First-principles data

## Ga3AlN4 (space group Cm)
r2SCAN results
electron band mass: 0.22 m_0

## CdZn3S2Te2 (space group No. 35), +1.5% uniaxial strain along [001], other dimensions held
PBEsol results
electron band mass: 0.10 m_0

## boron nitride (space group No. 187), +2% biaxial strain in the (0001) plane
LDA results
remark: doubtful: the k-points may have missed a band edge, or a crossing of bands
electron band mass: 0.80 m_0

## Cu3In2AlO6 (space group No. 12)
PBE results
electron band mass: 0.49 m_0